{"compound": "SrGa4Se7", "space_group": "Pmn21", "method": "r2SCAN+rVV10", "nearest neighbours (Ga–Se) [Å]": 2.37, "nearest neighbours (Sr–Se) [Å]": 3.21}
{"compound": "YZrZn4", "space_group": "No. 47", "method": "r2SCAN", "permittivity at 633 nm (ε1)": -5.2, "permittivity at 633 nm (ε2)": 14}
{"compound": "C16H13NO2S", "space_group": "Cc", "method": "r2SCAN+rVV10 shifted to the HSE06 gap", "refractive index at 589 nm (at 18° from a)": 1.59, "refractive index at 589 nm (along b)": 1.99, "refractive index at 589 nm (at 24° from c)": 2.38}
{"compound": "Ba2AuAt", "space_group": "No. 166", "method": "HSE06", "calculated band gap [eV]": 0.00}